First-principles data

Within r2SCAN+D3(BJ), Mo$_{3}$S$_{3}$Se$_{2}$Te (P3m1) (uniaxial strain ∥ [1$\bar{1}$00]: +0.8%) is found to have a strain averaged over the two transverse directions of -0.200 %.

Within PET-OMAD-S (machine-learned potential), MgVPd$_{2}$ (P4/mmm) is found to have a cell volume per atom of 15 Å³ per atom.

Sn3GeSe4 (Pm) (-0.75% uniaxial strain along [010]) was studied in r2SCAN+rVV10, where its lowest optical phonon frequency at Γ (imaginary shown as negative) equals 34.39 cm⁻¹.

Within DFT-HSE06, Hf2Mn3Fe (R-3m) (-1% uniaxial strain along [0001]) is found to have a calculated band gap of 0.0 eV.

Zr$_{3}$PtSe$_{8}$ (P$\bar{3}$m1) (at 1.5 GPa) was studied in r2SCAN+D3(BJ), where its length of lattice vector a equals 3.738 angstrom, its c-axis length equals 23.25 angstrom, its ρ$_{calc}$ equals 6.497 g/cm^3, its mean nearest-neighbor separation equals 2.634 angstrom, its d$_{min}$(Pt–first shell) equals 2.510 angstrom and its first-shell Pt bond distance (max.) equals 2.510 angstrom.

InAlAsSb (Pmm2) (-3.6% (100) biaxial strain) was studied in DFT-r2SCAN, where its length of lattice vector a equals 4.419 angstrom, its lattice parameter b equals 4.196 angstrom, its c-axis length equals 5.915 angstrom, its ρ$_{calc}$ equals 5.126 g/cm^3, its mean nearest-neighbor separation equals 2.555 angstrom and its d$_{min}$(As–first shell) equals 2.507 angstrom.

Within DFT-PBEsol, Cs$_{3}$TaS$_{2}$Se$_{2}$ (Fmm2) (-2% (001) biaxial strain) is found to have a lowest optical phonon frequency at Γ (imaginary shown as negative) of 31.77 cm⁻¹.

MgSiS$_{3}$ (R$\bar{3}$) was studied in HSE06+D3, where its calculated band gap equals 2.6 eV.